{"compound": "ZrPt2Zn", "space_group": "Fm-3m", "method": "r²SCAN", "plasma frequency [eV]": 6.30, "rms Fermi velocity [×10⁵ m/s]": 7.31, "resistivity times mean free path [×10⁻¹⁶ Ω m²]": 9.37}
{"compound": "La4Zn2GaAl", "space_group": "R-3m, rhombohedral", "method": "r²SCAN", "plasma frequency [eV]": 2.75, "rms Fermi velocity [×10⁵ m/s]": 2.98, "resistivity times mean free path [×10⁻¹⁶ Ω m²]": 23.5, "lowest plasma frequency [eV]": 2.52, "highest plasma frequency [eV]": 2.85, "resistivity times mean free path along best axis [×10⁻¹⁶ Ω m²]": 21.9}
{"compound": "Rb2PaU3O12", "space_group": "R-3m, rhombohedral", "method": "r²SCAN", "plasma frequency [eV]": 0.25, "rms Fermi velocity [×10⁵ m/s]": 0.29, "resistivity times mean free path [×10⁻¹⁶ Ω m²]": 243, "lowest plasma frequency [eV]": 0.02, "highest plasma frequency [eV]": 0.31, "resistivity times mean free path along best axis [×10⁻¹⁶ Ω m²]": 162}
{"compound": "Cu3Co3S8", "space_group": "R-3m, rhombohedral", "method": "r²SCAN", "plasma frequency [eV]": 2.42, "rms Fermi velocity [×10⁵ m/s]": 2.59, "resistivity times mean free path [×10⁻¹⁶ Ω m²]": 22.2, "lowest plasma frequency [eV]": 2.32, "highest plasma frequency [eV]": 2.61, "resistivity times mean free path along best axis [×10⁻¹⁶ Ω m²]": 19.8}
{"compound": "La4O3N", "space_group": "Cmmm", "method": "r²SCAN", "plasma frequency [eV]": 5.32, "rms Fermi velocity [×10⁵ m/s]": 7.16, "resistivity times mean free path [×10⁻¹⁶ Ω m²]": 13.0, "lowest plasma frequency [eV]": 5.11, "highest plasma frequency [eV]": 5.54, "resistivity times mean free path along best axis [×10⁻¹⁶ Ω m²]": 12.3}
{"compound": "MoPd14Cu", "space_group": "P4/mmm", "method": "r²SCAN", "plasma frequency [eV]": 3.49, "rms Fermi velocity [×10⁵ m/s]": 2.70, "resistivity times mean free path [×10⁻¹⁶ Ω m²]": 13.2, "lowest plasma frequency [eV]": 2.81, "highest plasma frequency [eV]": 3.78, "resistivity times mean free path along best axis [×10⁻¹⁶ Ω m²]": 12.0}
{"compound": "ScRhCuSi2", "space_group": "I-4m2", "method": "r²SCAN", "plasma frequency [eV]": 4.89, "rms Fermi velocity [×10⁵ m/s]": 4.76, "resistivity times mean free path [×10⁻¹⁶ Ω m²]": 10.6, "lowest plasma frequency [eV]": 4.17, "highest plasma frequency [eV]": 6.07, "resistivity times mean free path along best axis [×10⁻¹⁶ Ω m²]": 7.16}
{"compound": "CoNi2Sb6", "space_group": "P-31m, trigonal", "method": "r²SCAN", "plasma frequency [eV]": 3.23, "rms Fermi velocity [×10⁵ m/s]": 5.39, "resistivity times mean free path [×10⁻¹⁶ Ω m²]": 28.2, "lowest plasma frequency [eV]": 2.48, "highest plasma frequency [eV]": 4.35, "resistivity times mean free path along best axis [×10⁻¹⁶ Ω m²]": 17.1}
{"compound": "Ta2NbMo", "space_group": "F-43m, cubic", "method": "r²SCAN", "plasma frequency [eV]": 8.36, "rms Fermi velocity [×10⁵ m/s]": 6.73, "resistivity times mean free path [×10⁻¹⁶ Ω m²]": 5.01}
{"compound": "WMo2Te2S4", "space_group": "P3m1", "method": "r2SCAN+rVV10", "plasma frequency [eV]": 0.51, "rms Fermi velocity [×10⁵ m/s]": 1.80, "resistivity times mean free path [×10⁻¹⁶ Ω m²]": 374, "lowest plasma frequency [eV]": 0.00, "highest plasma frequency [eV]": 0.63, "resistivity times mean free path along best axis [×10⁻¹⁶ Ω m²]": 249}
{"compound": "ZrCoRuSi2", "space_group": "I-4m2, tetragonal", "method": "r²SCAN", "plasma frequency [eV]": 4.44, "rms Fermi velocity [×10⁵ m/s]": 5.22, "resistivity times mean free path [×10⁻¹⁶ Ω m²]": 13.9, "lowest plasma frequency [eV]": 3.81, "highest plasma frequency [eV]": 5.48, "resistivity times mean free path along best axis [×10⁻¹⁶ Ω m²]": 9.98}
{"compound": "Sb3TeS6", "space_group": "P21/m, monoclinic", "method": "r2SCAN+rVV10", "plasma frequency [eV]": 2.00, "rms Fermi velocity [×10⁵ m/s]": 9.98, "resistivity times mean free path [×10⁻¹⁶ Ω m²]": 124, "lowest plasma frequency [eV]": 0.08, "highest plasma frequency [eV]": 3.45, "resistivity times mean free path along best axis [×10⁻¹⁶ Ω m²]": 41.9}
{"compound": "Na2MnRuO6", "space_group": "P21/c, monoclinic", "method": "r2SCAN+U", "plasma frequency [eV]": 2.25, "rms Fermi velocity [×10⁵ m/s]": 2.41, "resistivity times mean free path [×10⁻¹⁶ Ω m²]": 24.6, "lowest plasma frequency [eV]": 2.20, "highest plasma frequency [eV]": 2.29, "resistivity times mean free path along best axis [×10⁻¹⁶ Ω m²]": 23.7}
{"compound": "EuNi2Cu3", "space_group": "P6/mmm, hexagonal", "method": "r²SCAN", "plasma frequency [eV]": 4.10, "rms Fermi velocity [×10⁵ m/s]": 3.02, "resistivity times mean free path [×10⁻¹⁶ Ω m²]": 12.0, "lowest plasma frequency [eV]": 3.83, "highest plasma frequency [eV]": 4.23, "resistivity times mean free path along best axis [×10⁻¹⁶ Ω m²]": 11.2}
{"compound": "MgAu12In3", "space_group": "P4/mmm, tetragonal", "method": "r²SCAN", "plasma frequency [eV]": 7.48, "rms Fermi velocity [×10⁵ m/s]": 11.2, "resistivity times mean free path [×10⁻¹⁶ Ω m²]": 10.2, "lowest plasma frequency [eV]": 7.23, "highest plasma frequency [eV]": 7.59, "resistivity times mean free path along best axis [×10⁻¹⁶ Ω m²]": 9.91}
{"compound": "Sr2Ag12Al5", "space_group": "R-3m", "method": "r²SCAN", "plasma frequency [eV]": 4.05, "rms Fermi velocity [×10⁵ m/s]": 6.81, "resistivity times mean free path [×10⁻¹⁶ Ω m²]": 21.9, "lowest plasma frequency [eV]": 3.92, "highest plasma frequency [eV]": 4.30, "resistivity times mean free path along best axis [×10⁻¹⁶ Ω m²]": 20.4}